First-principles data

Within PET-OMat-S (machine-learned potential), Rh2CoCuAl4 (R-3m) is found to have a formation energy of -0.71 eV per atom.
Within optB88-vdW, PtGe2O4 (P21/c) (remark: doubtful: it includes the strain energy of another functional's geometry) is found to have a formation energy of -1.08 eV per atom.
Within r²SCAN, Rb2SnPo2 (Ibam) is found to have a formation energy of -0.71 eV per atom.
Sc3BiS2 (Immm) was studied in rSCAN (remark: doubtful: it includes the strain energy of another functional's geometry), where its formation energy equals -1.56 eV per atom.
Within SevenNet-0 (machine-learned potential), Co2Ni12CuAg (Cmmm) is found to have a formation energy of 0.10 eV per atom.
Within MACE-MPA-0 (machine-learned potential), W3TaS2Se4Te2 (P3m1) (P3m1 ordering, 8% unlike pairs) (remark: doubtful: it includes the strain energy of another functional's geometry) is found to have a formation energy of -0.53 eV per atom.
AlInS3 (R3m) was studied in rev-vdW-DF2, where its formation energy equals -0.89 eV per atom.
Sc5Ag4Zn (P4/mmm) was studied in LDA (remark: doubtful: it includes the strain energy of another functional's geometry), where its formation energy equals -0.31 eV per atom.
Zr4ZnC2Bi (P-6m2) was studied in MACE-MPA-0 (machine-learned potential), where its formation energy equals -0.65 eV per atom.
CuAgGa2Se4 (P1) was studied in r²SCAN, where its formation energy equals -0.49 eV per atom.
Al5NP2As2 (R3m) was studied in LDA, where its formation energy equals -0.56 eV per atom.
Within LAK, Co4PtFe (Pmm2) (remark: doubtful: it includes the strain energy of another functional's geometry) is found to have a formation energy of -0.06 eV per atom.
Within PBEsol, Cd3Se2Te (P31m) is found to have a formation energy of -0.49 eV per atom.
Within revTPSS, In4Al2N3As3 (P3m1) (remark: doubtful: it includes the strain energy of another functional's geometry) is found to have a formation energy of -0.02 eV per atom.
Within r²SCAN, Rb2Sn2PBi (P3m1) is found to have a formation energy of -0.34 eV per atom.
Within SevenNet-0 (machine-learned potential), Ta2WCo5 (Pmmm) is found to have a formation energy of -0.18 eV per atom.
Within PBEsol, Ca4SnSiO8 (Cmmm) is found to have a formation energy of -2.75 eV per atom.
Zn2SiSe4 (Fd-3m) was studied in r²SCAN, where its formation energy equals -0.44 eV per atom.
Nb2MoAl (Pm-3m) was studied in HSE06 (remark: doubtful: it includes the strain energy of another functional's geometry), where its formation energy equals -0.20 eV per atom.
Ru3Ge4 (C2/m) was studied in PBEsol, where its formation energy equals -0.11 eV per atom.
Within r²SCAN, Zn4NiAuGa2 (P4/mmm) is found to have a formation energy of -0.03 eV per atom.
Within SCAN+rVV10, MoPt2Se3Te3 (P3m1) is found to have a formation energy of -0.32 eV per atom.
Within MS0, HfAgSi2 (P4/nmm) is found to have a formation energy of -0.18 eV per atom.
Sr3CoPtO6 (R-3c) was studied in r²SCAN (remark: doubtful: it includes the strain energy of another functional's geometry), where its formation energy equals -2.15 eV per atom.
Within PBEsol, CoNi2 (P-3m1) is found to have a formation energy of 0.00 eV per atom.
Within vdW-DF, Nb3B4 (Immm) is found to have a formation energy of -0.73 eV per atom.
Within rMS-RPBEl, SrCdCu2As2 (P-3m1) is found to have a formation energy of -0.39 eV per atom.
Within r2SCAN+rVV10, PbSn4O9 (C2) is found to have a formation energy of -1.65 eV per atom.
Within r2SCAN+rVV10, TaNb3Co2Si4 (Cm) (remark: doubtful: it includes the strain energy of another functional's geometry) is found to have a formation energy of -0.69 eV per atom.
In2CN2O2 (P63/mmc) was studied in HSE06, where its formation energy equals -0.70 eV per atom.
Hf4WMn5 (P4/mmm) was studied in optPBE-vdW (remark: doubtful: it includes the strain energy of another functional's geometry), where its formation energy equals -0.15 eV per atom.
Pd12InSn2 (I4/m) was studied in PBEsol, where its formation energy equals -0.42 eV per atom.